When the etch step (*N)2(*NH)ZrF + HF(g) → (*N)2ZrF2···*NH2 (HF adding across the Zr-N back bond (to *NH); Zr in place of the reacting Si atom; the site also has a dative bond to *NH) on β-Si₃N₄(0001) slab capped with 6.0 NH₂/nm² and 6.0 NH/nm² (1.50 nm² cell) is calculated with transition-state theory on HSE06-D3(BJ)//r²SCAN+rVV10 (remark: r2SCAN+rVV10 missed its lab check on barriers), the log₁₀[r(1 Torr, 250 °C)/s⁻¹] for reaction from the gas phase (r per free site) is 2.9, the log₁₀[r(1 Torr, 600 °C)/s⁻¹] for reaction from the gas phase (r per free site) is 3.0, the log₁₀[k(25 °C)/s⁻¹] for reaction from the adsorbed complex is 1.5, the log₁₀[k(250 °C)/s⁻¹] for reaction from the adsorbed complex is 6.5 and the log₁₀[k(600 °C)/s⁻¹] for reaction from the adsorbed complex is 9.3.
When the reaction O-Cr(acac)2* + H2O → O-Cr(OH)(acac)* + Hacac (co-reactant's ligand exchange; following O-H* + Cr(acac)3 → O-Cr(acac)2* + Hacac; the grafted Cr is bonded to one O and one OH of the surface) on SiO₂(101) surface (α-cristobalite) bearing 4.9 OH/nm² as single silanols (1.63 nm² cell) is calculated with transition-state theory on rev-vdW-DF2//r²SCAN+rVV10 (remark: r2SCAN+rVV10 missed its lab check on barriers; a lower path may exist; the products lie above the transition state; the saddle may be that of another motion), the log10 of the gas-surface reaction rate in s⁻¹ per free site at a reactant gas pressure of 1 Torr and 100 °C is -3.4, the log10 of the gas-surface reaction rate in s⁻¹ per free site at a reactant gas pressure of 1 Torr and 200 °C is -2.3, the log10 of the gas-surface reaction rate in s⁻¹ per free site at a reactant gas pressure of 1 Torr and 300 °C is -1.7, the log10 of the gas-surface reaction rate in s⁻¹ per free site at a reactant gas pressure of 1 Torr and 400 °C is -1.2, the lg(k/s⁻¹), adsorbed state → TS, at 100 °C is -2.1 and the lg(k/s⁻¹), adsorbed state → TS, at 200 °C is 1.0.